Relaxed structures from a DFT study of V on Ag's site at the 1/2⟨110⟩ edge dislocation in Ag (Fm-3m)

They can include metastable forms and reference structures, such as a clean host or a free molecule. Learned potentials proposed many of the starting structures, and made any amorphous part.

The defect in the dipole's cell (Ag743V, net moment 2.9 μB), relaxed in PBEsol with the first 504 atoms held:
744
Lattice="44.7243 0 0 0.0742 28.0606 2.4825 0 0 9.93" pbc="T T T"
Ag 2.851 1.278 0.74
Ag 17.828 1.309 0.727
Ag 5.831 1.37 0.713
Ag 8.823 1.406 0.7
Ag 11.834 1.407 0.698
Ag 14.84 1.382 0.706
Ag 21.371 8.113 0.733
Ag 35.686 0.871 0.828
Ag 38.652 0.923 0.821
Ag 41.619 1.02 0.801
Ag 44.594 1.149 0.772
Ag 20.813 1.187 0.76
Ag 2.205 8.219 0.763
Ag 18.615 8.267 0.823
Ag 4.942 8.344 0.886
Ag 15.89 8.344 0.969
Ag 7.666 8.354 1.034
Ag 10.408 8.318 1.119
Ag 13.159 8.323 1.093
Ag 7.291 3.689 1.427
Ag 10.323 3.689 1.405
Ag 13.361 3.683 1.412
Ag 16.388 3.652 1.448
Ag 22.384 3.413 1.539
Ag 1.283 3.509 1.516
Ag 19.396 3.549 1.497
Ag 4.277 3.631 1.471
Ag 34.165 10.188 1.512
Ag 36.99 10.206 1.524
Ag 39.812 10.262 1.542
Ag 28.304 3.215 1.581
Ag 31.247 3.175 1.585
Ag 34.188 3.17 1.587
Ag 37.128 3.201 1.586
Ag 25.353 3.294 1.567
Ag 40.073 3.27 1.574
Ag 43.03 3.377 1.551
Ag 42.62 10.367 1.566
Ag 0.684 10.513 1.605
Ag 20.121 10.562 1.635
Ag 39.712 17.345 1.584
Ag 3.462 10.659 1.667
Ag 6.243 10.733 1.748
Ag 17.342 10.686 1.708
Ag 42.49 17.479 1.653
Ag 0.55 17.631 1.697
Ag 3.353 17.748 1.724
Ag 6.171 17.817 1.743
Ag 14.646 17.824 1.748
Ag 9.02 10.729 1.817
Ag 11.79 10.718 1.832
Ag 14.562 10.723 1.789
Ag 8.997 17.844 1.758
Ag 11.822 17.844 1.761
Ag 8.808 5.973 2.09
Ag 11.844 5.965 2.076
Ag 14.892 5.957 2.115
Ag 17.975 5.896 2.209
Ag 5.738 5.956 2.161
Ag 41.464 5.625 2.344
Ag 23.972 5.651 2.331
Ag 44.409 5.737 2.311
Ag 21.005 5.773 2.288
Ag 2.676 5.865 2.253
Ag 29.819 5.511 2.363
Ag 32.726 5.492 2.366
Ag 35.631 5.503 2.367
Ag 38.542 5.545 2.361
Ag 26.904 5.562 2.354
Ag 38.371 12.588 2.378
Ag 41.173 12.672 2.41
Ag 43.964 12.809 2.443
Ag 7.437 27.154 2.445
Ag 10.408 27.176 2.444
Ag 13.383 27.163 2.445
Ag 2.026 12.96 2.481
Ag 4.818 13.067 2.527
Ag 40.976 19.775 2.482
Ag 40.269 26.726 2.541
Ag 43.249 26.849 2.509
Ag 1.503 26.981 2.479
Ag 4.472 27.089 2.455
Ag 16.354 27.112 2.452
Ag 7.614 13.105 2.576
Ag 10.404 13.104 2.605
Ag 13.193 13.098 2.594
Ag 15.985 13.076 2.55
Ag 43.745 19.926 2.555
Ag 1.839 20.052 2.575
Ag 4.688 20.14 2.578
Ag 7.549 20.188 2.581
Ag 10.413 20.203 2.584
Ag 13.275 20.193 2.583
Ag 37.287 26.649 2.564
Ag 1.36 1.215 3.238
Ag 4.34 1.331 3.207
Ag 19.32 1.252 3.226
Ag 7.325 1.394 3.187
Ag 10.328 1.41 3.181
Ag 13.339 1.399 3.183
Ag 16.335 1.353 3.197
Ag 31.307 7.837 3.17
Ag 34.17 7.833 3.171
Ag 25.595 7.933 3.179
Ag 28.447 7.867 3.174
Ag 37.033 7.854 3.174
Ag 39.893 7.911 3.177
Ag 22.768 8.042 3.195
Ag 42.737 8.008 3.181
Ag 0.821 8.142 3.21
Ag 39.749 14.986 3.238
Ag 34.2 0.86 3.31
Ag 37.169 0.891 3.308
Ag 40.134 0.966 3.295
Ag 43.105 1.082 3.269
Ag 19.987 8.192 3.252
Ag 3.578 8.291 3.299
Ag 42.539 15.107 3.282
Ag 0.601 15.26 3.319
Ag 17.251 8.322 3.375
Ag 6.304 8.363 3.445
Ag 3.395 15.386 3.351
Ag 6.198 15.457 3.383
Ag 9.004 15.478 3.409
Ag 11.808 15.476 3.415
Ag 14.612 15.46 3.395
Ag 0.195 22.325 3.434
Ag 3.134 22.431 3.405
Ag 6.052 22.502 3.391
Ag 8.961 22.537 3.387
Ag 11.866 22.54 3.388
Ag 14.774 22.515 3.392
Ag 14.527 8.338 3.522
Ag 41.941 22.197 3.485
Ag 9.034 8.334 3.572
Ag 11.785 8.315 3.603
Ag 38.895 22.092 3.571
Ag 5.781 3.67 3.93
Ag 8.806 3.692 3.894
Ag 11.843 3.686 3.887
Ag 14.876 3.675 3.91
Ag 23.871 3.349 4.037
Ag 41.549 3.32 4.047
Ag 44.516 3.442 4.017
Ag 20.892 3.481 4.002
Ag 2.778 3.575 3.977
Ag 17.894 3.609 3.955
Ag 35.578 10.193 3.999
Ag 38.402 10.228 4.015
Ag 41.218 10.309 4.035
Ag 26.83 3.249 4.058
Ag 29.776 3.19 4.066
Ag 32.718 3.168 4.068
Ag 35.658 3.181 4.069
Ag 38.599 3.23 4.064
Ag 44.016 10.436 4.065
Ag 2.073 10.59 4.115
Ag 41.101 17.405 4.104
Ag 18.733 10.634 4.151
Ag 4.852 10.708 4.189
Ag 15.952 10.715 4.233
Ag 43.88 17.557 4.16
Ag 1.949 17.695 4.195
Ag 4.76 17.789 4.216
Ag 7.584 17.835 4.234
Ag 10.41 17.846 4.244
Ag 13.234 17.837 4.239
Ag 43.327 24.556 4.23
Ag 1.575 24.684 4.197
Ag 4.529 24.784 4.176
Ag 7.472 24.844 4.168
Ag 16.298 24.805 4.175
Ag 10.412 24.866 4.168
Ag 13.353 24.854 4.169
Ag 7.633 10.738 4.27
Ag 10.406 10.721 4.314
Ag 13.175 10.72 4.3
Ag 40.337 24.427 4.273
Ag 16.433 5.937 4.64
Ag 7.278 5.972 4.6
Ag 10.327 5.968 4.559
Ag 13.363 5.963 4.571
Ag 19.499 5.839 4.736
Ag 4.199 5.92 4.693
Ag 28.363 5.532 4.842
Ag 31.273 5.498 4.847
Ag 34.178 5.494 4.849
Ag 37.086 5.52 4.848
Ag 25.441 5.602 4.827
Ag 40.001 5.581 4.837
Ag 22.495 5.708 4.795
Ag 42.932 5.678 4.812
Ag 1.173 5.801 4.769
Ag 36.968 12.568 4.845
Ag 39.773 12.623 4.877
Ag 42.57 12.736 4.909
Ag 0.633 12.886 4.944
Ag 39.609 19.711 4.902
Ag 2.988 27.04 4.948
Ag 5.954 27.127 4.931
Ag 14.869 27.143 4.93
Ag 17.839 27.069 4.942
Ag 8.922 27.17 4.926
Ag 11.896 27.174 4.927
Ag 3.421 13.022 4.986
Ag 17.383 13.045 5.007
Ag 6.216 13.094 5.035
Ag 42.354 19.851 5.01
Ag 38.779 26.68 5.037
Ag 41.759 26.784 5.008
Ag 44.739 26.916 4.976
Ag 9.01 13.107 5.078
Ag 11.798 13.101 5.087
Ag 14.588 13.092 5.058
Ag 0.425 19.994 5.052
Ag 3.261 20.101 5.06
Ag 6.118 20.168 5.062
Ag 8.981 20.199 5.065
Ag 11.844 20.201 5.067
Ag 14.705 20.178 5.064
Ag 44.594 1.149 5.736
Ag 20.813 1.187 5.725
Ag 2.851 1.278 5.705
Ag 17.828 1.309 5.692
Ag 5.831 1.37 5.678
Ag 8.823 1.406 5.665
Ag 11.834 1.407 5.663
Ag 14.84 1.382 5.671
Ag 29.877 7.848 5.654
Ag 32.739 7.832 5.652
Ag 35.602 7.84 5.655
Ag 27.019 7.895 5.659
Ag 38.464 7.878 5.658
Ag 24.177 7.982 5.667
Ag 41.318 7.954 5.66
Ag 21.371 8.113 5.698
Ag 44.147 8.07 5.673
Ag 2.206 8.219 5.728
Ag 38.352 14.95 5.695
Ag 41.145 15.039 5.744
Ag 35.686 0.87 5.793
Ag 38.651 0.923 5.786
Ag 41.619 1.02 5.766
Ag 18.615 8.267 5.788
Ag 43.932 15.184 5.784
Ag 1.997 15.329 5.818
Ag 4.796 15.429 5.849
Ag 4.942 8.344 5.851
Ag 15.89 8.344 5.934
Ag 16.013 15.44 5.86
Ag 7.601 15.472 5.88
Ag 10.407 15.479 5.898
Ag 13.21 15.471 5.89
Ag 43.437 22.262 5.939
Ag 1.668 22.382 5.9
Ag 4.594 22.471 5.879
Ag 7.507 22.523 5.871
Ag 10.414 22.542 5.87
Ag 13.32 22.531 5.872
Ag 7.666 8.354 5.999
Ag 40.428 22.137 6.005
Ag 10.408 8.318 6.084
Ag 13.159 8.323 6.058
Ag 4.277 3.631 6.436
Ag 7.291 3.689 6.392
Ag 10.324 3.689 6.37
Ag 13.361 3.683 6.378
Ag 16.388 3.652 6.413
Ag 28.304 3.215 6.546
Ag 25.353 3.294 6.532
Ag 40.073 3.27 6.54
Ag 22.384 3.413 6.504
Ag 43.03 3.377 6.516
Ag 1.283 3.509 6.481
Ag 19.396 3.549 6.462
Ag 34.165 10.188 6.477
Ag 36.99 10.206 6.489
Ag 39.812 10.262 6.507
Ag 42.62 10.367 6.531
Ag 39.712 17.345 6.549
Ag 31.247 3.175 6.55
Ag 34.188 3.17 6.552
Ag 37.128 3.201 6.55
Ag 0.684 10.512 6.57
Ag 20.121 10.562 6.6
Ag 3.462 10.659 6.632
Ag 42.49 17.479 6.618
Ag 8.942 24.859 6.65
Ag 6.243 10.733 6.713
Ag 17.343 10.687 6.673
Ag 0.55 17.631 6.662
Ag 3.353 17.748 6.689
Ag 6.171 17.817 6.708
Ag 8.997 17.844 6.723
Ag 11.822 17.844 6.725
Ag 14.646 17.824 6.713
Ag 41.834 24.489 6.733
Ag 0.092 24.622 6.695
Ag 3.054 24.738 6.667
Ag 6.001 24.819 6.653
Ag 14.825 24.834 6.654
Ag 11.883 24.864 6.651
Ag 9.02 10.73 6.781
Ag 11.79 10.718 6.797
Ag 14.563 10.723 6.754
Ag 38.835 24.379 6.779
Ag 11.843 5.965 7.041
Ag 5.738 5.956 7.126
Ag 8.807 5.973 7.055
Ag 14.893 5.957 7.08
Ag 2.676 5.865 7.218
Ag 17.974 5.896 7.174
Ag 29.819 5.511 7.328
Ag 32.726 5.492 7.331
Ag 35.631 5.503 7.332
Ag 38.542 5.546 7.326
Ag 26.904 5.562 7.319
Ag 41.464 5.625 7.309
Ag 23.972 5.651 7.296
Ag 44.409 5.737 7.276
Ag 21.005 5.773 7.252
Ag 38.371 12.589 7.343
Ag 41.173 12.673 7.375
Ag 43.964 12.809 7.408
Ag 2.026 12.96 7.446
Ag 40.976 19.775 7.447
Ag 1.503 26.981 7.444
Ag 4.472 27.089 7.42
Ag 16.354 27.112 7.416
Ag 7.437 27.154 7.41
Ag 10.408 27.176 7.409
Ag 13.383 27.163 7.411
Ag 4.818 13.067 7.492
Ag 7.614 13.105 7.541
Ag 15.985 13.076 7.515
Ag 43.745 19.926 7.52
Ag 1.839 20.052 7.54
Ag 4.688 20.14 7.543
Ag 7.549 20.188 7.546
Ag 10.413 20.203 7.549
Ag 13.275 20.193 7.548
Ag 37.287 26.649 7.529
Ag 40.269 26.726 7.506
Ag 43.249 26.849 7.474
Ag 10.404 13.104 7.57
Ag 13.192 13.098 7.559
Ag 10.327 1.41 8.146
Ag 13.339 1.398 8.148
Ag 31.307 7.837 8.135
Ag 34.17 7.833 8.136
Ag 25.595 7.933 8.144
Ag 28.447 7.867 8.139
Ag 37.033 7.854 8.139
Ag 39.893 7.911 8.141
Ag 42.737 8.008 8.146
Ag 43.105 1.082 8.234
Ag 1.36 1.215 8.203
Ag 4.34 1.331 8.172
Ag 19.32 1.252 8.191
Ag 7.325 1.394 8.152
Ag 16.335 1.353 8.162
Ag 22.768 8.043 8.16
Ag 0.821 8.142 8.175
Ag 19.987 8.192 8.217
Ag 39.749 14.986 8.203
Ag 42.539 15.107 8.247
Ag 34.2 0.86 8.275
Ag 37.169 0.891 8.273
Ag 40.134 0.966 8.26
Ag 3.578 8.291 8.264
Ag 17.251 8.322 8.34
Ag 0.601 15.26 8.284
Ag 3.395 15.386 8.316
Ag 6.198 15.457 8.348
Ag 6.304 8.363 8.41
Ag 9.004 15.478 8.374
Ag 11.808 15.476 8.38
Ag 14.612 15.46 8.36
Ag 41.941 22.198 8.45
Ag 0.196 22.325 8.399
Ag 3.134 22.43 8.37
Ag 6.052 22.502 8.356
Ag 8.961 22.537 8.352
Ag 11.866 22.54 8.353
Ag 14.774 22.515 8.357
Ag 9.034 8.333 8.537
Ag 14.527 8.338 8.487
Ag 38.895 22.092 8.536
Ag 11.785 8.315 8.568
Ag 2.778 3.575 8.942
Ag 17.894 3.609 8.92
Ag 5.782 3.67 8.895
Ag 8.805 3.692 8.86
Ag 11.843 3.686 8.852
Ag 14.877 3.675 8.874
Ag 26.83 3.249 9.023
Ag 29.776 3.19 9.031
Ag 32.718 3.168 9.033
Ag 35.658 3.181 9.034
Ag 38.599 3.23 9.029
Ag 23.871 3.349 9.002
Ag 41.55 3.319 9.012
Ag 44.516 3.442 8.982
Ag 20.893 3.481 8.967
Ag 35.578 10.193 8.964
Ag 38.402 10.228 8.98
Ag 41.218 10.309 9
Ag 44.016 10.436 9.03
Ag 2.073 10.59 9.08
Ag 18.732 10.634 9.116
Ag 41.101 17.405 9.068
Ag 43.88 17.557 9.124
Ag 4.529 24.783 9.141
Ag 7.472 24.844 9.133
Ag 16.298 24.805 9.14
Ag 10.413 24.866 9.133
Ag 13.353 24.854 9.134
Ag 4.852 10.708 9.154
Ag 7.633 10.737 9.235
Ag 15.952 10.715 9.198
Ag 1.949 17.695 9.159
Ag 4.761 17.789 9.18
Ag 7.584 17.835 9.198
Ag 10.41 17.847 9.208
Ag 13.234 17.837 9.203
Ag 40.337 24.427 9.238
Ag 43.327 24.556 9.195
Ag 1.575 24.684 9.162
Ag 10.405 10.721 9.279
Ag 13.175 10.721 9.265
Ag 10.328 5.968 9.524
Ag 13.363 5.963 9.535
Ag 16.434 5.937 9.606
Ag 7.278 5.973 9.566
Ag 1.173 5.801 9.734
Ag 19.5 5.839 9.701
Ag 4.199 5.92 9.658
Ag 28.363 5.532 9.807
Ag 31.273 5.498 9.812
Ag 34.178 5.494 9.814
Ag 37.086 5.52 9.813
Ag 25.441 5.602 9.792
Ag 40.001 5.581 9.802
Ag 22.495 5.708 9.76
Ag 42.932 5.678 9.777
Ag 36.968 12.568 9.81
Ag 39.773 12.623 9.842
Ag 42.57 12.736 9.874
Ag 0.633 12.886 9.909
Ag 39.609 19.711 9.866
Ag 44.739 26.916 9.94
Ag 2.988 27.04 9.912
Ag 5.954 27.127 9.895
Ag 14.869 27.143 9.894
Ag 17.839 27.069 9.906
Ag 8.921 27.17 9.89
Ag 11.896 27.174 9.892
Ag 3.421 13.022 9.951
Ag 17.383 13.045 9.972
Ag 6.216 13.094 10
Ag 9.01 13.106 10.043
Ag 14.588 13.092 10.023
Ag 42.354 19.851 9.974
Ag 0.425 19.994 10.016
Ag 3.261 20.101 10.024
Ag 6.118 20.168 10.026
Ag 8.981 20.199 10.029
Ag 11.844 20.201 10.031
Ag 14.705 20.178 10.028
Ag 38.779 26.68 10.001
Ag 41.759 26.784 9.972
Ag 11.798 13.101 10.052
Ag 29.877 7.848 10.619
Ag 32.739 7.832 10.617
Ag 35.602 7.84 10.62
Ag 27.019 7.895 10.624
Ag 38.464 7.878 10.623
Ag 24.177 7.982 10.632
Ag 41.318 7.954 10.625
Ag 44.147 8.07 10.638
Ag 38.352 14.95 10.66
Ag 41.145 15.039 10.708
Ag 43.932 15.184 10.748
Ag 1.997 15.329 10.782
Ag 4.796 15.429 10.813
Ag 16.014 15.439 10.824
Ag 7.601 15.472 10.844
Ag 4.595 22.471 10.843
Ag 7.507 22.523 10.835
Ag 10.414 22.542 10.834
Ag 13.32 22.531 10.836
Ag 10.406 15.479 10.862
Ag 13.21 15.471 10.854
Ag 43.437 22.262 10.903
Ag 1.668 22.382 10.864
Ag 40.428 22.137 10.969
Ag 3.054 24.739 11.631
Ag 6.002 24.819 11.617
Ag 14.825 24.834 11.618
Ag 8.943 24.859 11.614
Ag 11.883 24.864 11.615
Ag 38.835 24.379 11.743
Ag 41.834 24.489 11.697
Ag 0.092 24.622 11.659
Ag 26.768 0.943 0.817
Ag 29.738 0.88 0.826
Ag 32.713 0.858 0.827
Ag 23.796 1.051 0.793
Ag 28.517 10.223 1.528
Ag 31.34 10.193 1.513
Ag 25.702 10.29 1.552
Ag 22.904 10.407 1.585
Ag 25.84 17.395 1.587
Ag 23.057 17.516 1.652
Ag 20.271 17.665 1.697
Ag 17.465 17.769 1.726
Ag 32.779 19.718 2.149
Ag 30.013 19.704 2.206
Ag 35.524 19.691 2.205
Ag 32.761 12.556 2.338
Ag 35.566 12.558 2.349
V 27.307 19.699 2.349
Ag 38.249 19.675 2.345
Ag 27.155 12.614 2.385
Ag 29.957 12.57 2.352
Ag 24.357 12.71 2.421
Ag 21.567 12.853 2.458
Ag 18.779 12.996 2.5
Ag 24.589 19.809 2.482
Ag 25.291 26.751 2.535
Ag 22.306 26.884 2.501
Ag 19.326 27.015 2.47
Ag 21.8 19.96 2.551
Ag 18.981 20.08 2.573
Ag 16.133 20.155 2.579
Ag 31.275 26.628 2.573
Ag 34.288 26.624 2.572
Ag 28.276 26.665 2.561
Ag 31.373 14.936 3.152
Ag 34.162 14.928 3.153
Ag 36.954 14.932 3.187
Ag 25.789 15.019 3.241
Ag 28.582 14.952 3.19
Ag 28.253 0.907 3.304
Ag 31.225 0.864 3.309
Ag 25.283 0.993 3.289
Ag 22.303 1.119 3.26
Ag 22.999 15.146 3.286
Ag 20.211 15.297 3.325
Ag 17.415 15.407 3.359
Ag 20.632 22.357 3.429
Ag 17.694 22.455 3.403
Ag 23.611 22.229 3.48
Ag 26.66 22.096 3.569
Ag 29.713 22.07 3.639
Ag 32.774 22.068 3.677
Ag 35.818 22.06 3.655
Ag 30.001 17.315 3.949
Ag 32.772 17.316 3.92
Ag 35.543 17.299 3.95
Ag 27.108 10.25 4.022
Ag 29.928 10.205 4.002
Ag 32.752 10.188 3.993
Ag 24.301 10.342 4.049
Ag 27.227 17.342 4.018
Ag 38.322 17.309 4.025
Ag 21.511 10.482 4.09
Ag 24.444 17.439 4.103
Ag 21.665 17.594 4.16
Ag 18.869 17.723 4.195
Ag 16.056 17.802 4.22
Ag 22.228 24.588 4.222
Ag 19.254 24.715 4.191
Ag 31.252 24.342 4.343
Ag 34.298 24.342 4.346
Ag 28.226 24.368 4.318
Ag 37.328 24.351 4.318
Ag 25.219 24.456 4.27
Ag 31.395 19.718 4.64
Ag 34.147 19.71 4.646
Ag 28.658 19.695 4.74
Ag 28.556 12.586 4.85
Ag 31.36 12.56 4.824
Ag 34.163 12.555 4.823
Ag 36.885 19.673 4.751
Ag 25.755 12.653 4.885
Ag 22.961 12.775 4.921
Ag 25.948 19.735 4.893
Ag 20.175 12.93 4.96
Ag 23.197 19.885 5.002
Ag 20.402 20.025 5.05
Ag 26.782 26.701 5.033
Ag 23.797 26.818 5.002
Ag 20.816 26.951 4.967
Ag 17.563 20.123 5.059
Ag 29.773 26.641 5.051
Ag 32.781 26.622 5.054
Ag 35.79 26.631 5.052
Ag 29.978 14.94 5.649
Ag 32.767 14.932 5.63
Ag 35.557 14.927 5.649
Ag 27.185 14.973 5.699
Ag 24.393 15.073 5.747
Ag 26.768 0.944 5.782
Ag 29.738 0.881 5.791
Ag 32.713 0.858 5.792
Ag 23.794 1.053 5.758
Ag 21.606 15.225 5.788
Ag 18.814 15.36 5.824
Ag 22.114 22.296 5.933
Ag 19.159 22.411 5.897
Ag 16.232 22.489 5.878
Ag 25.126 22.164 6.003
Ag 28.2 22.083 6.102
Ag 37.353 22.066 6.101
Ag 31.255 22.069 6.154
Ag 34.292 22.063 6.155
Ag 31.386 17.316 6.41
Ag 34.156 17.309 6.409
Ag 28.517 10.221 6.493
Ag 31.34 10.193 6.478
Ag 25.702 10.289 6.517
Ag 28.611 17.315 6.464
Ag 36.931 17.296 6.466
Ag 25.833 17.374 6.547
Ag 22.903 10.407 6.55
Ag 23.056 17.516 6.617
Ag 20.269 17.664 6.661
Ag 17.465 17.769 6.691
Ag 23.721 24.519 6.726
Ag 20.737 24.656 6.688
Ag 17.774 24.765 6.663
Ag 32.778 24.346 6.831
Ag 35.814 24.342 6.818
Ag 26.721 24.4 6.777
Ag 29.741 24.352 6.817
Ag 32.77 19.719 7.112
Ag 30.028 19.7 7.173
Ag 35.52 19.691 7.17
Ag 29.957 12.569 7.317
Ag 32.761 12.557 7.303
Ag 35.565 12.558 7.314
Ag 27.302 19.696 7.313
Ag 38.246 19.675 7.31
Ag 27.154 12.609 7.351
Ag 24.357 12.707 7.386
Ag 21.568 12.854 7.422
Ag 24.571 19.805 7.445
Ag 19.326 27.015 7.435
Ag 18.78 12.996 7.465
Ag 21.806 19.961 7.518
Ag 18.985 20.08 7.537
Ag 16.136 20.155 7.544
Ag 31.275 26.629 7.537
Ag 34.288 26.624 7.537
Ag 28.275 26.668 7.525
Ag 25.29 26.755 7.501
Ag 22.307 26.883 7.466
Ag 31.373 14.934 8.119
Ag 34.161 14.928 8.116
Ag 22.304 1.118 8.225
Ag 36.954 14.932 8.153
Ag 25.788 15.015 8.206
Ag 28.582 14.951 8.154
Ag 28.253 0.906 8.27
Ag 31.225 0.864 8.275
Ag 25.283 0.992 8.254
Ag 22.999 15.146 8.252
Ag 20.212 15.298 8.288
Ag 17.415 15.407 8.325
Ag 23.612 22.23 8.447
Ag 20.632 22.358 8.395
Ag 17.692 22.455 8.368
Ag 26.652 22.113 8.531
Ag 29.73 22.068 8.62
Ag 32.775 22.068 8.644
Ag 35.817 22.06 8.618
Ag 30 17.311 8.914
Ag 32.772 17.315 8.885
Ag 35.542 17.3 8.914
Ag 27.108 10.249 8.988
Ag 29.927 10.204 8.967
Ag 32.753 10.188 8.957
Ag 24.301 10.342 9.015
Ag 27.222 17.331 8.99
Ag 38.321 17.309 8.99
Ag 21.51 10.482 9.054
Ag 24.444 17.438 9.069
Ag 21.665 17.595 9.124
Ag 18.869 17.723 9.16
Ag 16.056 17.802 9.185
Ag 25.219 24.455 9.235
Ag 22.227 24.589 9.188
Ag 19.253 24.715 9.157
Ag 31.258 24.347 9.31
Ag 34.297 24.343 9.312
Ag 28.23 24.37 9.278
Ag 37.328 24.351 9.283
Ag 31.396 19.714 9.615
Ag 34.147 19.71 9.608
Ag 28.657 19.686 9.732
Ag 36.884 19.673 9.717
Ag 28.555 12.586 9.814
Ag 31.36 12.557 9.789
Ag 34.163 12.555 9.788
Ag 25.755 12.654 9.85
Ag 22.96 12.775 9.886
Ag 20.175 12.931 9.925
Ag 25.946 19.735 9.88
Ag 20.816 26.951 9.932
Ag 23.198 19.886 9.977
Ag 20.402 20.026 10.012
Ag 17.563 20.123 10.024
Ag 29.773 26.642 10.015
Ag 32.782 26.624 10.021
Ag 35.791 26.631 10.017
Ag 26.783 26.7 9.999
Ag 23.798 26.817 9.966
Ag 29.979 14.937 10.615
Ag 32.767 14.932 10.595
Ag 35.556 14.928 10.614
Ag 27.185 14.977 10.665
Ag 24.393 15.075 10.713
Ag 21.607 15.224 10.754
Ag 18.815 15.36 10.789
Ag 16.231 22.489 10.843
Ag 22.116 22.297 10.899
Ag 19.157 22.411 10.861
Ag 25.144 22.161 10.975
Ag 28.179 22.067 11.062
Ag 31.259 22.068 11.119
Ag 34.293 22.063 11.121
Ag 37.352 22.066 11.066
Ag 28.61 17.325 11.434
Ag 31.384 17.316 11.373
Ag 34.155 17.309 11.376
Ag 36.93 17.296 11.431
Ag 17.773 24.765 11.629
Ag 26.727 24.399 11.745
Ag 23.722 24.519 11.691
Ag 20.737 24.656 11.652
Ag 32.777 24.345 11.797
Ag 35.815 24.341 11.783
Ag 29.738 24.35 11.777
